Simulation summary

Calculations on thermal ALD of NiSi on Ni/Si-terminated NiSi(010) (axes b < a < c) from Ni(acac)2, then SiH4, then H2 (doses: 10 Pa for 2 s then 100 Pa for 10 s then 100 Pa for 10 s, with 5 s purges, acac: acetylacetonate) with a mean-field microkinetic model on RPBE//rev-vdW-DF2 (worse than guessing on published processes) (remark: this model missed its lab check; may include a sideways shift of the top layer, which this method favours; the precursor already loosens a ligand as it lands; the model has no sink for the precursor's carbon, so any that stays limits growth; saturation is unsure, as dense layers rebuild the surface; no growth of NiSi, with solid SiO2 favoured; that may be false, as this functional puts deposition too far uphill) yield a net Ni growth per cycle at 100 °C of 0.010 atoms/nm², a net Si growth per cycle at 100 °C of 0.021 atoms/nm², a net Ni growth per cycle at 200 °C of 0.00 atoms/nm², a net Si growth per cycle at 200 °C of 0.00 atoms/nm², a net Ni growth per cycle at 300 °C of 0.00 atoms/nm² and a net Si growth per cycle at 300 °C of 0.0084 atoms/nm².